Formula, Space group, Case, Method, Theoretical band gap [eV]
NbInO4, "C2/m, #12", -, DFT (PBEsol), 3.55
FeMnGe (010) surface, "Pmmn, #59", film 3.8 angstroms in thickness, hybrid DFT (HSE06), 0.00